DFT results

At the r2SCAN on HSE06 geometries level, a defect pair of a C atom occupying a B lattice site and a missing B atom in zinc-blende BN (charge -1, spin 1/2, about Cs symmetry, nucleus: B with 4 N at 1.52 to 1.59 Å, 1.52 Å from the atom with the most spin, mean of 2 alike) (remark: in a test radical the isotropic part was over 25% off the all-electron value) shows a ¹¹B isotropic HFCC of -19.9 MHz and a b(¹¹B) (A∥ = a + 2b) of 2.66 MHz.